Calculated properties

Formula  Space group  Theory  Result  lab value
Ta2Ir3B5  Cmcm, #63  r2SCAN meta-GGA  formation energy -0.28 eV/atom  -
Fe3C-type Pt3Si  -  r2SCAN meta-GGA  density 17.17 g/cm³; energy above competing phases 72 meV/atom; cohesive energy 5.94 eV/atom; states at Fermi level 0.23 per eV per atom  density 17.19 g/cm³ (β, CFe3 type)
CaFeO2  P-421m  HSE06, on the structure from r2SCAN, of the electrons alone, at long wavelengths  birefringence 0.166; refractive index 2.172  -
BaLaSn  I4/mmm, #139  r2SCAN+rVV10  shear modulus 19 GPa; Young's modulus 48 GPa  -
ScNi2Ge (110)  Fm-3m, #225  the study of adsorption in HSE06 (starting from r2SCAN's structures)  adsorption energy of O by HSE06 -1.897 eV  -
Mg2Mn2Nb2O9  P-3c1, #165  r2SCAN meta-GGA  largest atomic moment 4.10 μB; magnetisation 0.00 T; lead of parallel spins over the best other order -47 meV per magnetic atom  -
NdCu4Si2  Cmmm, #65  r2SCAN meta-GGA  formation energy -0.41 eV/atom  -
TiSn7O8(SO4)8  P-1, #2  r2SCANh  theoretical band gap 4.42 eV  -